First-principles data

We ran r2SCAN+rVV10 on the etch step Cl2(g) → Cl (on 1 Hf and 1 O) + Cl (on 1 Hf), with the surface's Hf-O parted (Cl2 breaking its Cl-Cl bond) on HfO2(-111) (monoclinic phase, bare surface) (periodic surface cell, 1.31 nm² in area) (remark: the saddle covers only a later part of the step) and found that its Cl-Cl interatomic distance at the saddle point, a bond the reaction breaks is 2.74 Å and its lower bound on the imaginary frequency of the transition state is 85 1/cm.